Q: What does PBEsol on HSE06 geometries give for Pt on Si's site next to Sb on Si's site in diamond cubic Si [Fd-3m] (charge 0, spin 1/2, about Cs symmetry, nucleus: Si with 4 Si at 2.35 to 2.37 Å, 3.85 Å from the atom with the most spin, mean of 2 alike)?
A: The net spin on the atom (in its Voronoi cell) is 0.038 electrons.

Task: estimate the PBEsol on HSE06 geometries result for a magnesium-for-silicon substitution in 3C-SiC (3C polytype, charge +1, spin 3/2, about Td symmetry, nucleus: Si with 4 C at 1.88 to 1.89 Å, 3.42 Å from the atom with the most spin, mean of 12 alike).
Answer: net spin on the atom (in its Voronoi cell) 0.000 electrons

Task: estimate the r2SCAN on HSE06 geometries result for a tin-for-hafnium substitution complexed with a fluorine-for-oxygen substitution in monoclinic HfO2 (charge 0, spin 1/2, on the O site with 3 Hf at a mean 2.08 Å, about C1 symmetry, nucleus: Sn with 5 O at 2.05 to 2.32 Å and 1 F at 2.34 Å, part of the defect and with the most spin) (remark: this charge is never the stable one).
Answer: net spin on the atom (in its Voronoi cell) 0.406 electrons

Q: What does PBEsol on HSE06 geometries give for a tungsten-for-hafnium substitution complexed with a fluorine-for-oxygen substitution in ordered Hf0.5Zr0.5O2 [Pc, monoclinic] (polar orthorhombic phase, Hf and Zr in alternate (001) planes, charge +1, spin 1, on the O site with 2 Hf and 1 Zr at a mean 2.11 Å, about C1 symmetry, nucleus: W with 6 O at 2.02 to 2.22 Å and 1 F at 2.14 Å, part of the defect and with the most spin)?
A: The net spin on the atom (in its Voronoi cell) is 1.403 electrons.

Q: What does PBEsol on HSE06 geometries give for an aluminum-site vacancy complexed with a hafnium-for-aluminum substitution in alpha-Al2O3 [R-3c, rhombohedral] (charge -3, spin 1/2, about C1 symmetry, nucleus: Al with 6 O at 1.81 to 2.00 Å, 3.42 Å from the atom with the most spin)?
A: The net spin on the atom (in its Voronoi cell) is 0.004 electrons.

Q: What does r2SCAN on HSE06 geometries give for Ti on Zr's site next to a vacancy of O in monoclinic ZrO2 [P21/c] (charge +1, spin 1/2, on the O site with 3 Zr at a mean 2.09 Å, about C1 symmetry, nucleus: Zr with 7 O at 2.07 to 2.31 Å, 3.34 Å from the atom with the most spin)?
A: The net spin on the atom (in its Voronoi cell) is 0.005 electrons.

Task: estimate the r2SCAN on HSE06 geometries result for N on P's site next to S on P's site in zinc-blende GaP [F-43m] (charge 0, spin 1/2, about Cs symmetry, nucleus: Ga with 3 P at 2.34 to 2.35 Å and 1 S at 2.40 Å, 4.31 Å from the atom with the most spin) (remark: this charge is never the stable one).
Answer: net spin on the atom (in its Voronoi cell) 0.036 electrons

Task: estimate the DD-PBE0 on HSE06 geometries result for a platinum-for-aluminum substitution in w-AlN (charge +2, spin 1/2, about Cs symmetry, nucleus: Pt with 4 N at 1.97 to 2.03 Å, part of the defect and with the most spin).
Answer: net spin on the atom (in its Voronoi cell) 0.405 electrons